Simulation summary

compound & symmetry & case & functional & remark & result \\
\hline
Pb2HgSnTe4 & P4mm & - & HSE06 & - & formation energy per atom -0.29 eV atom⁻¹ \\
Cs₂SrSnTe₄ & I4̄2m & - & HSE06 & - & calculated band gap 2.17 eV \\
LiLaSe₂ & P3̄m1 & - & WC & - & atomic volume 25.7 A^3/atom \\
HfZrTiN₃ & P3̄m1 & - & GGA-PBEsol & - & atomic volume 10.9 A^3/atom \\
copper(I) tetracyanoborate (CuBC₄N₄) & P4̄3m & (001) in-plane biaxial strain of -0.8% & LDA & - & calculated smallest direct gap 3.462 eV \\
HfAu₃S₄ & P4̄3m & - & GGA-PBEsol & without LO-TO splitting & highest-frequency Γ mode without LO–TO splitting 338 cm-1 \\
HfCrSi2C4 & P3m1 & - & GGA-PBEsol & - & formation energy per atom 0.11 eV atom⁻¹ \\
ZrTaFe₂ & P4/mmm & - & GGA-PBEsol & without LO-TO splitting & highest-frequency Γ mode without LO–TO splitting 234 cm-1 \\
In₆P₂As₃Sb & P4̄m2 & - & GGA-PBEsol & - & C44 34.46 GPa; Poisson's ratio (Voigt–Reuss–Hill average) 0.299; empirically estimated Vickers hardness 3.950 GPa; vL (polycrystal) 4.118 km/s; transverse sound velocity vt of the polycrystalline aggregate 2.205 km/s; θD from elastic constants 240.8 K \\
SnSTe & P6₃mc & -1% strain applied along the [11̄00] axis & HSE03+SOC & - & average DOS within approximately ±0.2 eV of the Fermi level 0.177 states/eV per atom \\
MgSn₅Te₆ & C2/m & - & optB86b-vdW & doubtful: it includes the strain energy of another functional's geometry & formation energy per atom -0.40 eV atom⁻¹ \\
LiHg₂TlSe₂S₂ & C2 & - & HISS+SOC & - & calculated band gap 1.27 eV \\
MgIrRhAl & F-43m & - & HSE06 & - & average DOS within approximately ±0.2 eV of the Fermi level 0.198 states/eV per atom; mean Fermi speed 12.19 10⁵ m/s; VRH shear modulus G 113.2 GPa; Young's modulus E in the Hill approximation 283.9 GPa; C11 346.5 GPa; C12 115.9 GPa \\
LiBaGaBi₂ & I4̄m2 & - & GGA-PBEsol & - & calculated band gap 0.00 eV \\
LaYInAl & F4̄3m & - & HSE06 & - & formation energy per atom -0.52 eV atom⁻¹ \\
K₂CaSn₂S₄ & C2/m & - & AM05 & - & atomic volume 30.5 A^3/atom \\